Simulation summary

DFT (PBEsol) gives a (0 1 0) slab of Cd2SeTe2Zn in Cmc2_1 (7.6 Å thick layer) an electron affinity of 3.9 eV.
r2SCAN meta-GGA predicts that CoNi5 in Cmmm has a formation energy of 0.0 eV per atom.
DFT (PBEsol) gives Si substituting for W (site 2 of 2) in monoclinic WO3 in P21/c (1 in 8) a net spin moment of the cell of 2 μB and a largest spin moment on one atom of 0.495 μB.
DFT (PBEsol) predicts that CaO4Pd2 in I4_1/a (remark: doubtful: it relaxed to a cell whose proportions differ from the given one's by over 8%) has a density of states within about 0.4 eV of the Fermi level of 0.718 states/eV per atom.
DFT (PBEsol) gives a (0 1 0) slab of Ru6SiV5 in Cmmm (6.3 Å thick layer) a work function of 4.9 eV.
r2SCAN meta-GGA gives a neutral vacant Mg site (Va_Mg) (site 2 of 2) in Hf2Mg3N6Ti in C2/m (36 atoms per supercell) a calculated widest gap near the Fermi level of 1.294 eV and a calculated gap between filled and empty levels of 0.000 eV.
r2SCAN+rVV10 predicts that a (1 1 0) slab of RhRuZr4 in P4/mmm (6.9 Å thick layer) has a calculated band gap of 0.0 eV.
DD-PBE0 predicts that a Ca atom occupying a Cd lattice site (Ca_Cd) in wurtzite cadmium selenide in P6_3mc (substitution level 1/18) has a calculated widest gap near the Fermi level of 1.447 eV and a calculated gap between filled and empty levels of 1.447 eV. In the lab, undoped CdSe (hexagonal, P63mc) shows a band gap of 1.8 eV.
r2SCAN+D3(BJ) gives a neutral vacant I site (Va_I) in IK5O2Pd in P4/mmm (36 atoms per supercell) a calculated widest gap near the Fermi level of 0.400 eV and a calculated gap between filled and empty levels of 0.400 eV.
r2SCAN meta-GGA gives Sr substituting for Ba in Ba2Mg6In in C2/m (1 in 8) a lattice constant a of 10.76 Å, a lattice constant b of 6.914 Å, a lattice constant c of 7.349 Å, a mean distance from the doped site to its 17 nearest neighbours of 3.864 Å and a change in volume per atom of -0.766 %.
r2SCAN meta-GGA gives C3Si2Sn3 in Cm a density of 5.550 g/cm³, a mean distance to the nearest neighbour of 2.076 Å, a lattice constant a of 7.326 Å, a lattice constant b of 7.224 Å, a lattice constant c of 6.173 Å and a β of the conventional cell of 124.8 °.
r2SCAN meta-GGA gives GeHfMg2O6 in R3 a formation energy of -2.9 eV per atom.